{"formula": "a shorted capacitor of polar (Pca21) Hf0.5Zr0.5O2 (111) between Pt(111) electrodes", "case": "8 cation planes thick, ordered alloy, fcc Pt strained to fit the film, abrupt single-domain model, polarization counted from cubic fluorite, at the interface that the polarization points toward", "xc": "r2SCAN+rVV10", "remark": "not checked against measurements; an electrode reconstructed", "interface distance d from the film's terminal cations to the electrode's first atomic layer [Å]": 2.77, "rumpling of the electrode's first atomic plane [Å]": 0.32, "areal Bader charge density of the nearer half of the electrode [e/nm²]": -1.66, "average Bader charge of the film's outermost O atoms [e]": -1.24, "greatest out-of-plane protrusion of the film's O atoms past its interfacial cation layer [Å]": 0.82}
{"formula": "a shorted capacitor of wurtzite Al0.67Sc0.33N (0001) between Ru(0001) electrodes", "case": "10 cation planes thick, ordered alloy with zigzag chains of the rarer cation, hcp Ru strained to fit the film, abrupt single-domain model, at the interface that the polarization points toward", "xc": "r2SCAN+rVV10", "remark": "not checked against measurements", "interface distance d from the film's terminal cations to the electrode's first atomic layer [Å]": 2.54, "rumpling of the electrode's first atomic plane [Å]": 0.19, "areal Bader charge density of the nearer half of the electrode [e/nm²]": -4.23, "average Bader charge of the film's outermost N atoms [e]": -2.20, "greatest out-of-plane protrusion of the film's N atoms past its interfacial cation layer [Å]": -0.43}
{"formula": "Ru/o-Hf0.5Zr0.5O2/Ru stack in short circuit ((111)-oriented Pca2_1 film, (0001)-oriented metal)", "case": "6 cation planes thick, ordered alloy, hcp Ru strained to fit the film, abrupt single-domain model, polarization counted from cubic fluorite, with Hf in place of all the outermost cations at its top interface, polarized away from the top interface, at the interface that the polarization points away from", "xc": "r2SCAN+rVV10", "remark": "not checked against measurements", "interface distance d from the film's terminal cations to the electrode's first atomic layer [Å]": 2.89, "rumpling of the electrode's first atomic plane [Å]": 0.15, "areal Bader charge density of the nearer half of the electrode [e/nm²]": 1.30, "average Bader charge of the film's outermost O atoms [e]": -1.24, "greatest out-of-plane protrusion of the film's O atoms past its interfacial cation layer [Å]": 0.98}
{"formula": "capacitor at V = 0 (film: wurtzite Zn0.67Mg0.33O (0001), both electrodes: IrAl (001) with Al termination)", "case": "8 cation planes thick, ordered alloy with zigzag chains of the rarer cation, CsCl-type IrAl strained to fit the film, single domain, at the interface that the polarization points toward", "xc": "r2SCAN+rVV10", "remark": "not checked against measurements; the electrode is strained by up to 6.2%; an interface reacted; the film reconstructed here", "interface distance d from the film's terminal cations to the electrode's first atomic layer [Å]": 2.68, "rumpling of the electrode's first atomic plane [Å]": 0.29, "areal Bader charge density of the nearer half of the electrode [e/nm²]": 3.80, "average Bader charge of the film's outermost O atoms [e]": -1.49, "greatest out-of-plane protrusion of the film's O atoms past its interfacial cation layer [Å]": 1.52}
{"formula": "a shorted capacitor of tetragonal (P42/nmc) HfO2 (100) between Pt(110) electrodes", "case": "8 cation planes thick, clamped to the polar phase's lattice, pseudocubic indices, fourfold axis in the plane along the polar phase's long axis, fcc Pt strained to fit the film, abrupt single-domain model, at the narrower of its two interfaces", "xc": "r2SCAN+rVV10", "remark": "not checked against measurements; the electrode is strained by up to 6.2%; the film didn't stay uniform, so its phase and any polarization are only the starting ones; an electrode reconstructed; the film reconstructed here", "interface distance d from the film's terminal cations to the electrode's first atomic layer [Å]": 2.60, "rumpling of the electrode's first atomic plane [Å]": 0.84, "areal Bader charge density of the nearer half of the electrode [e/nm²]": -0.52, "average Bader charge of the film's outermost O atoms [e]": -1.15, "greatest out-of-plane protrusion of the film's O atoms past its interfacial cation layer [Å]": 1.10}
{"formula": "a shorted capacitor of tetragonal (P4mm) PbZr0.5Ti0.5O3 (001) between Ru(0001) electrodes", "case": "11 cation planes thick, ending in (Zr,Ti)O2, ordered alloy, hcp Ru strained to fit the film, abrupt single-domain model, at the interface that the polarization points away from", "xc": "r2SCAN+rVV10", "remark": "not checked against measurements", "interface distance d from the film's terminal cations to the electrode's first atomic layer [Å]": 2.48, "rumpling of the electrode's first atomic plane [Å]": 0.24, "areal Bader charge density of the nearer half of the electrode [e/nm²]": 2.59, "average Bader charge of the film's outermost O atoms [e]": -1.20, "greatest out-of-plane protrusion of the film's O atoms past its interfacial cation layer [Å]": 0.68}